- amorphous SiO2 with 4.1 OH per nm², band of the O-H stretch of weakly hydrogen-bonded OH bonded to Hf and Si (one mode per cell) at the reacting site before the step (O)2HfCl2* + H2O → (O)2HfCl(OH)* + HCl (earlier: HfCl4 binds at O-H and loses Cl as HCl, then the grafted group loses Cl as HCl to another O-H), 1.5 nm² cell: rev-vdW-DF2 (remark: not checked against measurements; one small patch, and a learned potential made the glass) IR band intensity per simulation cell (electric field along the surface normal) 30 km/mol
- hydrogen-terminated silicon (100)-(2×1) with one hydrogen atom at each end of every dimer, band of the rock of CH2 bonded to C and N (mixed with the rock of CH3 bonded to C; one mode per cell) at the reacting site after the step Si-H* + Hf(NEtMe)4 → Si-NEtMe* + HfH(NEtMe)3, slab model with a cell area of 1.2 nm²: r2SCAN+rVV10 (remark: not checked against measurements; the product may have lower forms) IR band intensity per simulation cell (electric field along the surface normal) 1.5 km/mol